[PET-MAD-S 1.6 (machine-learned potential)] ordered SnSe0.8Te0.2 [I4/mmm, no. 139]: energy of formation = -0.38 eV/atom
[GGA-PBEsol] LiMgH3 (lithium magnesium hydride) [R3c, no. 161]: energy of formation = -0.30 eV/atom
[RPA@r²SCAN] WGe2 (tungsten digermanide) [I4/mmm, no. 139]: energy of formation = 0.06 eV/atom
[GGA-PBEsol] Ag2PdSn intermetallic [Amm2, no. 38]: energy of formation = -0.05 eV/atom
[HSE] Ta3C2 (tantalum carbide) [P4/mbm, no. 127]: energy of formation = -0.24 eV/atom
[GGA-PBEsol] BaCdCO3F2 [P6_3/m, no. 176]: energy of formation = -2.31 eV/atom
[HSE] Ti2Al5 intermetallic [C2/m, no. 12]: energy of formation = -0.34 eV/atom
[rVV10] CaAs2 (calcium arsenide) [Cmcm, no. 63] (remark: doubtful: it includes the strain energy of another functional's geometry): energy of formation = -0.68 eV/atom